Simulation summary

At the r2SCAN meta-GGA level, ZnCl<sub>2</sub> (zinc dichloride) (I-42d) shows a ρ<sub>calc</sub> of 2.92 g/cm^3, an E<sub>hull</sub> (compound itself excluded from the hull) of -747 meV/atom and a cohesive energy E<sub>c</sub> of 2.74 eV atom⁻¹. As measured, it has a density of 2.91 g/cm³ (α). As measured, ZnCl2 (phase not stated) has a cohesive energy of 188.6 kcal/mol (298 K, atomization enthalpy).

At the r2SCAN meta-GGA level, MnAl<sub>3</sub> (Cmcm) shows a ρ<sub>calc</sub> of 3.86 g/cm^3, an E<sub>hull</sub> (compound itself excluded from the hull) of 70 meV/atom, a cohesive energy E<sub>c</sub> of 3.65 eV atom⁻¹ and an electronic density of states at the Fermi level N(E<sub>F</sub>) of 0.34 per eV per atom. As measured, MnAl3 (phase not stated) has a density of 3.896 g/cm³ (X-ray).

At the DFT (PBEsol) level, Zr<sub>2</sub>ReIn (P4/mmm) shows a ρ<sub>calc</sub> of 10.29 g/cm^3, an E<sub>hull</sub> (compound itself excluded from the hull) of 23 meV/atom and an electronic density of states at the Fermi level N(E<sub>F</sub>) of 0.30 per eV per atom.

According to r2SCAN meta-GGA, Ba5La3Se8 (R-3m) has a ρ<sub>calc</sub> of 5.47 g/cm^3, an E<sub>hull</sub> (compound itself excluded from the hull) of 36 meV/atom, a cohesive energy E<sub>c</sub> of 4.94 eV atom⁻¹ and an electronic density of states at the Fermi level N(E<sub>F</sub>) of 0.40 per eV per atom.

According to r2SCAN meta-GGA, ScCuSi (P-62m) has a ρ<sub>calc</sub> of 4.90 g/cm^3, an E<sub>hull</sub> (compound itself excluded from the hull) of -46 meV/atom, a cohesive energy E<sub>c</sub> of 4.89 eV atom⁻¹ and an electronic density of states at the Fermi level N(E<sub>F</sub>) of 0.16 per eV per atom. As measured, it has a density of 4.85 g/cm³ (Fe2P type, X-ray density, X-ray powder diffraction).

According to r²SCAN+U+rVV10, Ti<sub>2</sub>SnO<sub>6</sub> (P4<sub>2</sub>/mnm) has a ρ<sub>calc</sub> of 5.24 g/cm^3 and an E<sub>hull</sub> (compound itself excluded from the hull) of 29 meV/atom.

At the r²SCAN+U level, Ti<sub>4</sub>O<sub>5</sub> (I4/m) shows a ρ<sub>calc</sub> of 4.74 g/cm^3 and an E<sub>hull</sub> (compound itself excluded from the hull) of 10 meV/atom.

According to r2SCAN meta-GGA, NiAl<sub>5</sub> (I4/mcm) has a ρ<sub>calc</sub> of 3.46 g/cm^3, an E<sub>hull</sub> (compound itself excluded from the hull) of 26 meV/atom, a cohesive energy E<sub>c</sub> of 4.02 eV atom⁻¹ and an electronic density of states at the Fermi level N(E<sub>F</sub>) of 0.23 per eV per atom.